Computed values

compound; space group; case; method; remark; result; expt.
SiO2; Ama2; hydrogen-for-oxygen substitution (H_O) (site 1 of 3), substitution level 1/32; r²SCAN+rVV10; -; substitution energy E_sub 7.2 eV; -
Pb8S5Se3; P-1; neutral antisite selenium on the lead sublattice (Se_Pb) (site 4 of 4), calculated in a cell of 32 atoms; HSE06; -; "theoretical maximum bandgap in the neighbourhood of the Fermi energy 0.731 eV; theoretical energy gap between occupied and unoccupied states 0.731 eV"; -
SnZnTi2; I4/mmm; -; PBEsol; without LO-TO splitting; highest phonon wavenumber at q = 0 (without LO–TO splitting) 264 cm^-1; -
OsSrO3; C2/m; (001) surface, 16.4 Å slab; r²SCAN; -; CBM depth below vacuum 4.1 eV; -
CaPtGa2; Cmcm; (001) surface, 6.9 Å film; r²SCAN; -; mean density of states in a window of roughly ±0.2 eV centred on E_F 0.404 states/eV per atom; -
ScMgSe2; P-3m1; chlorine-for-selenium substitution (Cl_Se) (next to 3 Mg and 3 Sc), substitution level 1/18; r²SCAN; -; "a 3.858 Å; cell parameter along the c axis 19.07 Å; average distance from the dopant site to its 6 nearest neighbors 2.902 Å; relative change in volume per atom 0.143 %"; -
Cu2PbSr3O6; C2; -; PBEsol; -; total magnetic moment per atom 0.0 μ_B/atom; -
HgCd5MgTe7; P1; bismuth-for-tellurium substitution (Bi_Te) (site 5 of 7), substitution level 1/14; MS-PBEl; -; "theoretical maximum bandgap in the neighbourhood of the Fermi energy 0.451 eV; theoretical energy gap between occupied and unoccupied states 0.000 eV"; -
HfZr2Se3Te3; P3m1; S substituting for Te (site 3 of 3), 1 in 12; r²SCAN; doubtful: it includes the strain energy of another functional's geometry; substitution energy E_sub -1.2 eV; -
Zn5Mg2S7; R3m; lithium-for-zinc substitution (Li_Zn) (site 5 of 5), substitution level 1/15; r²SCAN; -; substitution energy E_sub 0.8 eV; -
Ca2AgCu4Ga3; C222; Cd substituting for Ga (5-fold site), 1 in 9; LDA; -; mean density of states in a window of roughly ±0.4 eV centred on E_F 0.441 states/eV per atom; -
Cd3Mg2Se2Te3; I-4m2; (100) surface, 6.7 Å slab; r²SCAN+D4; -; ionisation energy 5.8 eV; -
Hf4AlC2Se; P-6m2; S substituting for Se, 1 in 4; PBEsol; -; mean density of states in a window of roughly ±0.4 eV centred on E_F 0.248 states/eV per atom; -
Sn8CuY4; Pmm2; lutetium-for-yttrium substitution (Lu_Y) (site 2 of 4), substitution level 1/8; PBEsol; -; substitution energy E_sub 0.4 eV; -
TiMgN2; R-3m; (10-10) surface, 6.1 Å slab; r²SCAN+D3(BJ); -; surface energy γ 4.3 J/m²; -
Cd2RaP2; P-3m1; -; MGGAC; -; "theoretical maximum bandgap in the neighbourhood of the Fermi energy 1.483 eV; theoretical energy gap between occupied and unoccupied states 1.483 eV"; -
Sn3SiSe8; C222; -; HSE06; doubtful: it includes the strain energy of another functional's geometry; formation enthalpy -0.1 eV per atom; -
Bi2O2S; Pnnm; (001) surface, 5.7 Å slab; HSE06; -; "mean NN distance 2.234 Å; z_max − z_min of the slab's atomic positions 4.194 Å; smallest interatomic separation 2.076 Å"; -
SnCu8; I4/mmm; (100) surface, 7.8 Å slab; r²SCAN; -; "mean NN distance 2.446 Å; z_max − z_min of the slab's atomic positions 6.250 Å; smallest interatomic separation 2.364 Å"; -
Al3ScN4; Amm2; neutral aluminum-site vacancy (V_Al) (site 1 of 2), calculated in a cell of 64 atoms; r²SCAN; -; "theoretical maximum bandgap in the neighbourhood of the Fermi energy 1.913 eV; theoretical energy gap between occupied and unoccupied states 0.912 eV"; -
Au2Pd9Cr; P4/mmm; -; PBEsol; not the ground state; "a 3.900 Å; cell parameter along the c axis 11.66 Å"; -
Bi2Sb4Se3Te6; P3m1; neutral tellurium-site vacancy (V_Te) (site 1 of 6), 45-atom supercell, elemental reference states; rVV10; -; formation enthalpy 1.5 eV; -
PtRhY; C2/m; nickel-for-rhodium substitution (Ni_Rh), substitution level 1/12; r²SCAN; -; "a 9.196 Å; cell length b 5.367 Å; cell parameter along the c axis 5.317 Å; average distance from the dopant site to its 6 nearest neighbors 2.597 Å; relative change in volume per atom -0.556 %"; -
ScTlGeBr6; P312; (11-20) surface, 7.0 Å film; HSE06; -; surface energy γ 0.1 J/m²; -
monoclinic Ga2O3; -; beryllium-for-gallium substitution (Be_Ga) (4-fold site), substitution level 1/16; r²SCAN0; doubtful; theoretical maximum bandgap in the neighbourhood of the Fermi energy 3.749 eV; undoped Ga2O3 (β, C2/m): band gap = 4.7 eV
Cd4RhY; F-43m; -; SOGGA; -; "arithmetic mean of the Voigt and Reuss shear moduli 51.22 GPa; E_Hill 131.6 GPa; single-crystal elastic constant C11 168.6 GPa; single-crystal elastic constant C12 68.28 GPa; single-crystal elastic constant C44 51.94 GPa; maximum zone-centre phonon frequency ω_max of the modelled cell 275.7 cm^-1"; -
Al2MoW; P4mm; (110) surface, 11.4 Å slab; mBEEF; -; mean density of states in a window of roughly ±0.2 eV centred on E_F 0.422 states/eV per atom; -
BiCuPd14; Amm2; neutral antisite copper on the palladium sublattice (Cu_Pd) (site 2 of 7), 32-atom supercell, elemental reference states; r²SCAN; -; formation enthalpy -0.3 eV; -
VNbSb4; Cm; titanium-for-niobium substitution (Ti_Nb), substitution level 1/6; PET-MAD-S 1.6 (machine-learned potential); -; substitution energy E_sub -0.3 eV; -
AlCo3Mn2; Cmmm; (010) surface, 11.9 Å slab; HISS; -; WF 4.2 eV; -
Zn3Mg3S5Se; Cm; (010) surface, 5.9 Å slab; mTASK; -; CBM depth below vacuum 1.6 eV; -
MoWO6; Pm; -; HSE06; doubtful: it includes the strain energy of another functional's geometry; formation enthalpy -1.9 eV per atom; -